DFT results

DFT-PBEsol gives the (11-20) surface of YAlN2 (space group R-3m) (4.8 Å film) an electron affinity χ of 2.92 eV.
DFT-r2SCAN predicts that a (100)-oriented YSc2In3N6 surface (space group C2/m, monoclinic) (thickness t = 13.9 Å) has an electron affinity χ of 2.69 eV.
DFT-PBEsol predicts that a (111)-oriented vacancy-ordered double perovskite Cs2HfCl6 surface (thickness t = 11.9 Å) has an electron affinity χ of 2.64 eV.
optB88-vdW gives the (110) surface of Li3Sb (space group Fm-3m) (4.6 Å film) an electron affinity χ of 3.07 eV. As measured, Li3Sb (hexagonal, P63/mmc) has an electron affinity of 2.9 eV (n-type photocathode).
DFT (LDA) predicts that a (001)-oriented Pb3S2Se surface (space group Immm, orthorhombic) (thickness t = 12.7 Å) has an electron affinity χ of 3.67 eV.
DFT (LDA) gives a two-dimensional structure of Mo2S3Se (space group Cm, monoclinic) (1L) (remark: doubtful) an electron affinity χ of 4.56 eV.
DFT-PBEsol predicts that a (010)-oriented CdZn4S4Te surface (space group R3m, rhombohedral) (thickness t = 8.0 Å) has an electron affinity χ of 3.75 eV.
PBE0@PBE gives a (100)-oriented GeSiN2O surface (space group P21, monoclinic) (thickness t = 14.4 Å) an electron affinity χ of 2.98 eV.
DFT-r2SCAN predicts that a (010)-oriented orthorhombic LiInSe2 surface (thickness t = 4.2 Å) has an electron affinity χ of 3.73 eV.
PBE0@PBE predicts that the (100) surface of monoclinic ZrO2 (space group P21/c) (10.1 Å film) has an electron affinity χ of 2.70 eV. In the lab, ZrO2 (phase not stated) shows an electron affinity of 2.5 eV.
PBE+D4 gives a (11-20)-oriented Ga2PSb surface (space group R3m, rhombohedral) (thickness t = 8.3 Å) an electron affinity χ of 3.93 eV.
DFT-PBEsol predicts that a (010)-oriented K2PdO2 surface (space group Immm, orthorhombic) (thickness t = 7.9 Å) has an electron affinity χ of 2.24 eV.
DFT-r2SCAN gives a (010)-oriented In5P2AsSb2 surface (space group Cm, monoclinic) (thickness t = 6.5 Å) an electron affinity χ of 4.42 eV.
DFT-PBEsol predicts that a (11-20)-oriented GaAl4Sb5 surface (space group R3m, rhombohedral) (thickness t = 4.4 Å) has an electron affinity χ of 3.80 eV.
HSE06@PBE predicts that the (11-20) surface of SrPbF4 (space group R-3m) (6.3 Å film) has an electron affinity χ of 1.29 eV.
HSE06@PBE predicts that a (111)-oriented diamond cubic Si surface (d_slab = 9.5 Å, hydrogen termination) has an electron affinity χ of 3.42 eV.
DFT-r2SCAN predicts that a (001)-oriented Al4GeO8 surface (space group C2/m, monoclinic) (thickness t = 22.8 Å) has an electron affinity χ of 4.40 eV.
PBE+D3(BJ) gives a two-dimensional structure of InGaSe2 (space group Cm, monoclinic) (2 layers thick) (remark: doubtful) an electron affinity χ of 4.44 eV.
rev-vdW-DF2 gives a sheet of MoSeTe (space group P3m1) (1 layer) (remark: doubtful) an electron affinity χ of 4.39 eV.
DFT-PBE predicts that the (010) surface of α-SnS (space group Pnma) (8.1 Å film) has an electron affinity χ of 4.02 eV. Measurements on SnS (Pnma) find an electron affinity of 3.65 eV (single crystal, 300 K, XPS and IPES).
DFT-r2SCAN predicts that a (100)-oriented InAlN2 surface (space group Pna21, orthorhombic) (thickness t = 8.6 Å) has an electron affinity χ of 4.08 eV.
DFT (LDA) predicts that the (010) surface of ZnAsS (space group Pnma) (3.7 Å film) has an electron affinity χ of 4.22 eV.
DFT-PBE gives a (100)-oriented Cd3Hg2SeTe4 surface (space group I-4m2, tetragonal) (thickness t = 9.3 Å) an electron affinity χ of 4.28 eV.
DFT (LDA) gives a slab model of the (110) surface of HfSnS4 (~8 Å slab cut parallel to {100} of the cubic parent structure, with O occupying the outermost S sites) an electron affinity χ of 5.41 eV.